Computed values

According to ωB97M-V//ωB97X-D3(BJ), the gas-phase dissociative electron attachment e⁻ + NiPr → CH3CHN + CH3⁻ (parent molecule: isopropylnitrene) (remark: not checked against measurements) has a thermochemical threshold energy at 0 K of 0.81 eV.
According to r²SCAN+rVV10, a slab of Mo(110) with preadsorbed O (0.50 ML, 2×1 pattern, threefold hollow positions) and 3.6 F atoms subsequently adsorbed per nm² (1.12 nm² surface cell) has a mean Bader charge before the modification (surface Mo bonded to 1 F of the added atoms) of 0.45 e, a mean Bader charge after the modification (surface Mo bonded to 1 F of the added atoms) of 0.66 e, a mean length of the intact back bonds to Mo, O before the modification (surface Mo bonded to 1 F of the added atoms) of 2.593 Å and a mean length of the intact back bonds to Mo, O after the modification (surface Mo bonded to 1 F of the added atoms) of 2.598 Å.
According to TASK on r²SCAN geometries, heavily arsenic-doped 4H-SiC (P6_3mc) with 0.781% carbon-site substitution (3.8×10²⁰ cm⁻³) (ordered array of neutral impurities on hexagonal (h) sites, 4 nearest-neighbor Si, pure host's r2SCAN lattice, local symmetry 3m, spin-orbit coupling neglected) (remark: not checked against measurements; another form is close in energy, and other methods may prefer it) has a dopant scattering potential for electrons (rms matrix element times cell volume, between states 1.18 Å⁻¹ apart and 0.00 eV from the band edge) of 160 eV Å³.
According to PW6B95-D3(BJ)//ωB97X-D3(BJ), gas-phase ligand exchange between WBr5 and Si2H6 to form WHBr4 and SiH3SiH2Br (remark: not checked against measurements; strong spin-orbit coupling is left out) has a reaction enthalpy at 298 K of -2.0 kJ/mol.
According to ωB97M(2)//PBE0-D3(BJ), the gas-phase reaction GaEt3(thf) → GaEt3 + THF (thf: tetrahydrofuran) (remark: this method missed its lab check) has a bond dissociation enthalpy at 298 K of 62.9 kJ/mol.
At the HSE06 level, an O vacancy in amorphous In-Zn oxide (In:Zn = 2:1) (168-atom sample no. 3, Fermi level at the conduction band minimum, against ½O2) (remark: a learned potential made the glass; not checked against measurements; corrected for the glass's own relaxation; a lower path may be missing) shows a lowest formation energy plus long-range migration barrier (charge +2) of 2.38 eV.
At the LAK on r²SCAN geometries level, a Ga atom (bonded to 4 O at 1.82 to 1.89 Å) (the higher in coupling of 2 such) in a-InGaO (In:Ga = 1:1) (defect-free, melt-quenched sample 1) (remark: such values missed their lab check; a learned potential made the glass) shows a quadrupole coupling C_Q of ⁷¹Ga of 13.7 MHz.
According to LC-ωPBE-D3(BJ)/SMD//B3LYP-D4, the aqueous cleavage of the Ge-Ge bond of Ge(SiH3)2(OH)-GeH3 (a cluster model of SiGe) by water (3 further explicit waters, in pure water, associative path) (remark: this method missed its lab check; in ωB97M-V/SMD it lies below a neighboring minimum, so is no barrier from that side) has a Gibbs energy of the first transition state relative to the separated reactants (Ge-O forms and H transfer, 25 °C) of 136.5 kJ/mol, a Gibbs energy of the third transition state relative to the separated reactants (H transfer, 25 °C) of 147.3 kJ/mol and a Gibbs energy of the fourth transition state relative to the separated reactants (H transfer, 25 °C) of 141.8 kJ/mol.